First-principles data

non-crystalline O$_{0.6}$Sr$_{0.2}$Ti$_{0.2}$, carbon at an interstitial site (C$_{i}$) / hybrid DFT (HSE06) (remark: this method failed its lab check; a learned potential made the glass) / site-to-site spread (1σ) of the (+4/+3) transition level above the valence band maximum 0.22 eV / site-to-site spread (1σ) of the (+3/+2) transition level above the valence band maximum 0.73 eV / site-to-site spread (1σ) of the (+2/+1) transition level above the valence band maximum 0.27 eV / site-to-site spread (1σ) of the (+1/0) transition level above the valence band maximum 0.36 eV / site-to-site spread (1σ) of the (0/-1) transition level above the valence band maximum 0.21 eV / site-to-site spread (1σ) of the (-1/-2) transition level above the valence band maximum 0.48 eV
non-crystalline Si–C–N–H (10 at.% Si, 63 at.% C, 7 at.% N and 20 at.% H, mass density 2.733 g cm⁻³) / r²SCAN+rVV10 (remark: a learned potential made the glass; the glass is under strong stress) / harmonic specific heat at 500 K 1.25 kJ/(kg K) / harmonic specific heat at 600 K 1.42 kJ/(kg K)
amorphous Ga66In34 oxide / r²SCAN+rVV10 (remark: a learned potential made the glass) / clamped-ion relative permittivity 3.91 / static dielectric constant ε$_{0}$ 13.3
non-crystalline Si$_{0.88}$Al$_{0.12}$O$_{x}$N$_{y}$ (N/(N+O) = 0.66) / r²SCAN+rVV10 (remark: a learned potential made the glass; this method failed its lab check; its conductivities tend to be low) / vibrational thermal conductivity at 600 K in the Allen–Feldman model 1.66 W/mK
a-Co$_{13}$Fe$_{76}$Ta$_{11}$ / DFT (r2SCAN) (remark: a learned potential made the glass; some cells are partly ordered; this method failed its lab check) / κ$_{lat}$ at T = 300 K 0.74 W/mK
non-crystalline Al$_{0.88}$Ti$_{0.12}$O$_{1.56}$ / r²SCAN+rVV10 (remark: a learned potential made the glass) / average Born effective charge of Al 2.86 e / average Born effective charge of O -1.93 e / average Born effective charge of Ti 4.14 e
non-crystalline Ge$_{42}$Si$_{22}$Te$_{36}$ / r²SCAN+rVV10 (remark: a learned potential made the glass; this method failed its lab check; its conductivities tend to be low) / vibrational thermal conductivity at 600 K in the Allen–Feldman model 0.184 W/mK
a-Mo$_{28}$Zr$_{72}$ / DFT (r2SCAN) (remark: a learned potential made the glass) / density (d) 7.301 g/cm^3 / average number of nearest neighbors per atom 12.613 / average bond distance 3.126 Å / formation energy per atom (E$_{form}$) 0.132 eV atom⁻¹
non-crystalline Ge$_{7}$Se$_{53}$Te$_{40}$ / r²SCAN+rVV10 (remark: a learned potential made the glass) / density (d) 4.941 g/cm^3 / modulus of elasticity 16.491 GPa / average number of nearest neighbors per atom 2.237 / average bond distance 2.556 Å / formation energy per atom (E$_{form}$) 0.042 eV atom⁻¹
amorphous Si51Al49 oxynitride with 31% N / r²SCAN+rVV10 (remark: a learned potential made the glass) / harmonic specific heat at 500 K 0.986 kJ/(kg K) / harmonic specific heat at 600 K 1.05 kJ/(kg K)
non-crystalline O$_{0.6667}$Sn$_{0.3333}$, chlorine at an interstitial site (Cl$_{i}$) / hybrid DFT (HSE06) (remark: this method failed its lab check; a learned potential made the glass) / site-to-site spread (1σ) of the (0/-1) transition level above the valence band maximum 0.29 eV / site-to-site spread (1σ) of the (+1/-1) transition level above the valence band maximum 0.27 eV
amorphous Si48Y36Ta16 oxide / hybrid DFT (HSE06) (remark: a learned potential made the glass) / calculated bandgap with tail states 5.456 eV